DFT results

We ran SOGGA on NbSe2H (R3m) and found that its mean clamped-ion dielectric constant is 11.69 and its isotropically averaged refractive index n(λ → ∞) is 3.418.